Calculated properties

At the PBEsol level, WSiC2 (I-42d) (-1% biaxial strain in the (001) plane) shows a density of states within about 0.2 eV of the Fermi level of 0.609 states/eV per atom, an energy relative to the unstrained cell of 2.267 meV/atom and a mean in-plane stress, positive in tension of -3.015 GPa.

At the PBE level, AuInSn3 (Cc) (+1% biaxial strain in the (100) plane) shows a density of states within about 0.2 eV of the Fermi level of 0.449 states/eV per atom and a mean in-plane stress, positive in tension of 0.454 GPa.